With DFT-PBEsol, we obtain for Si3Mo2C2N3 (R3m, no. 160) (at p = 16 GPa) an average volume per atom of 8.3 Å^3/atom.